AlGa<sub>2</sub>As<sub>2</sub>Sb (space group #156), Se-on-As substitution (next to 3 Al and 1 Ga), 1 out of 8 by PET-OMat-S (machine-learned potential) -> substitution energy -0.05 eV
In<sub>4</sub>ZnCdO<sub>8</sub> (space group #119), H-on-O substitution (next to 3 In and 1 Zn), 1 out of 16 by revPBE (remark: doubtful: it includes the strain energy of another functional's geometry) -> substitution energy 3.73 eV
Na2Au (space group I4/mcm), W substituting for Na, 1 in 16 by PBE (remark: doubtful: it includes the strain energy of another functional's geometry) -> substitution energy 4.40 eV
Ta<sub>2</sub>LaKO<sub>6</sub> (space group #65), N-on-O substitution (site 1 of 3), 1 out of 18 by SevenNet-l3i5 (machine-learned potential) -> substitution energy 2.25 eV
shandite-type Pb<sub>2</sub>Rh<sub>3</sub>Se<sub>2</sub>, Al-on-Pb substitution (6-fold site), 1 out of 8 by LDA (remark: doubtful: it includes the strain energy of another functional's geometry) -> substitution energy -0.44 eV
Pd<sub>5</sub>Sr (space group #191), Zr-on-Sr substitution, 1 out of 6 by r²SCAN -> substitution energy 0.37 eV
ilmenite-type lithium metaarsenate (space group #148), N-on-O substitution, 1 out of 24 by r²SCAN (remark: doubtful: it includes the strain energy of another functional's geometry) -> substitution energy 4.60 eV
NbSiC<sub>2</sub> (space group #186), N-on-C substitution (next to 1 Nb and 3 Si), 1 out of 16 by r²SCAN -> substitution energy -1.01 eV
HfZrO4 (space group I41/a), Y substituting for Zr, 1 in 4 by SCAN (remark: doubtful: it includes the strain energy of another functional's geometry) -> substitution energy 2.42 eV
TiZrSr<sub>2</sub>O<sub>6</sub> (space group #87), Ca-on-Sr substitution, 1 out of 6 by PBEsol -> substitution energy 0.27 eV
Ga3P2As (space group P3m1), Sn substituting for Ga (next to 4 P), 1 in 12 by MS2 (remark: doubtful: it includes the strain energy of another functional's geometry) -> substitution energy 1.66 eV
Al<sub>4</sub>CuNi<sub>3</sub> (space group #123), Pd-on-Ni substitution (site 2 of 3), 1 out of 12 by PBE (remark: doubtful: it includes the strain energy of another functional's geometry) -> substitution energy -0.32 eV
NbHfCN (space group #160), Bi-on-Nb substitution, 1 out of 7 by PBE (remark: doubtful: it includes the strain energy of another functional's geometry) -> substitution energy 6.45 eV
MoHfC (space group #157), B-on-C substitution (site 1 of 2), 1 out of 9 by PET-OMat-S (machine-learned potential) -> substitution energy 0.63 eV
PbSi<sub>11</sub> (space group #156), As-on-Si substitution (site 5 of 11), 1 out of 44 by PBE (remark: doubtful: it includes the strain energy of another functional's geometry) -> substitution energy 0.48 eV
alpha-CaAlF5 (space group C2/c), Pb substituting for Al, 1 in 4 by PBE+D3(BJ) -> substitution energy 7.07 eV
MoVSTe<sub>3</sub> (space group #156), Br-on-Te substitution (site 2 of 3), 1 out of 12 by rVV10 -> substitution energy -1.04 eV
Ag<sub>2</sub>LiNaCl<sub>4</sub> (space group #25), Pb-on-Li substitution, 1 out of 4 by PBE (remark: doubtful: it includes the strain energy of another functional's geometry) -> substitution energy 2.99 eV
ReNbSi (space group #157), Ge-on-Si substitution (6-fold site), 1 out of 9 by PBE -> substitution energy 1.03 eV
beta-BaZn2As2 (space group I4/mmm), P substituting for As, 1 in 10 by vdW-DF (remark: doubtful: it includes the strain energy of another functional's geometry) -> substitution energy -0.15 eV
Sn3Ge4SeTe6 (space group Cm), Al substituting for Ge (site 1 of 4), 1 in 12 by PBEsol (remark: doubtful) -> substitution energy -0.03 eV
ordered Ge<sub>0.25</sub>Si<sub>0.75</sub> (space group #148), As-on-Ge substitution, 1 out of 8 by PBEsol (remark: doubtful: it includes the strain energy of another functional's geometry) -> substitution energy 0.14 eV
Sn<sub>2</sub>Cu<sub>5</sub>Ag (space group #38), Li-on-Cu substitution (site 1 of 3), 1 out of 20 by SevenNet-0 (machine-learned potential) -> substitution energy -0.73 eV
TaNbO5 (space group Pm), Zr substituting for Nb, 1 in 4 by PET-MAD-S 1.6 (machine-learned potential) -> substitution energy -0.26 eV
2H-tungsten disulphide, P-on-S substitution, (0001)-oriented, in-plane biaxial strain of +2%, 1 of 16 sites doped by PET-MAD-S 1.6+D3(BJ) (machine-learned potential) -> substitution energy 1.56 eV
Mg6AgIn (space group P4/mmm), Au substituting for Mg (next to 4 In and 8 Mg), 1 in 24 by r²SCAN (remark: doubtful: it includes the strain energy of another functional's geometry) -> substitution energy -0.64 eV
rock-salt ZrN (space group Fm-3m), Ti substituting for Zr, 1 in 16 by PET-OMat-S (machine-learned potential) -> substitution energy 0.44 eV
ordered Ga<sub>0.5</sub>Al<sub>1.5</sub>O<sub>3</sub> (space group #146), Si-on-Ga substitution, 1 out of 4 by RPBE (remark: doubtful: it includes the strain energy of another functional's geometry) -> substitution energy 1.61 eV
ordered Sn<sub>0.25</sub>Si<sub>0.25</sub>Ge<sub>0.5</sub> (space group #160), B-on-Si substitution, 1 out of 7 by PBE -> substitution energy 1.07 eV
CrSi<sub>2</sub> (chromium disilicide) (space group #139), Ta-on-Cr substitution, 1 out of 9 by vdW-DF (remark: doubtful: it includes the strain energy of another functional's geometry) -> substitution energy 0.39 eV
AgSb<sub>2</sub>AlTe<sub>5</sub> (space group #156), Ge-on-Al substitution, 1 out of 4 by rev-vdW-DF2 -> substitution energy 0.58 eV
SiSSe, As-on-Se substitution in a sheet, 1 out of 12 by MACE-MPA-0 (machine-learned potential) -> substitution energy 1.17 eV